Computed values

The reaction [C4H10N]* + Mo(CO)6 → [C4H10N]Mo(CO)5* + CO at a full inhibitor layer of butylamine (bound by BuNH2 → C4H10N* + ½ H2; 5.6 per nm²) on bare TiN(100) (1.78 nm² cell, gas at 10 Pa) was studied in transition-state theory on r²SCAN+rVV10 (remark: not checked against measurements; from a constrained structure, not a true saddle; with estimated vibrations), where its log10 of the reaction probability at 250 °C equals -38.3. Within transition-state theory on optB88-vdW//r²SCAN+rVV10, the reaction [C6H6N]* + Hf(OiPr)4 → OiPr* + [C6H6N]Hf(OiPr)3 (Hf(OiPr)4 = tetraisopropoxohafnium) at a full inhibitor layer of aniline (bound by aniline + OH* → C6H6N* + H2O; 4.2 per nm²), less one molecule per cell, on OH-terminated amorphous HfO2 (6.7 OH nm⁻²) (1.19 nm² cell, gas at 10 Pa) (remark: not checked against measurements; from a constrained structure, not a true saddle; one patch of a glass that a learned potential made; with estimated vibrations) is found to have a log10 of the reaction probability at 250 °C of -4.1.